Simulation summary

| Formula | System | Method | Ionized-orbital character not attributable to occupied free-atom shells (vertical ionization) [%] | Root-mean-square (RMS) radius of the orbital from which the electron is removed in vertical ionization [Å] |
|---|---|---|---|---|
| gaseous Zr(SiH3)(NMe2)3 | name: tris(dimethylamido)(silyl)zirconium | ωB97M-V//ωB97X-D3(BJ) | 5 | 1.8 |